Simulation summary

| Compound | Space group | Functional | Calculated band gap [eV] |
|---|---|---|---|
| potassium trithiostannate | Cmc21, #36 | DFT-HSE06 | 2.39 |
| Rb2Na2BaP2 | R-3m | DFT-HSE06 | 1.41 |
| SrZn2F6 | P-31m, #162 | DFT-HSE06 | 7.13 |
| Cu2GaAlS4 | I-4 | DD-r2SCANH with spin-orbit coupling | 2.84 |